CH3CH2CH2CH2 adsorbed on Ru(0001) / rev-vdW-DF2 (remark: this method missed its lab check) / ΔE$_{form}$ (ref. CH$_{4}$(g) and H$_{2}$(g)) 1.80 eV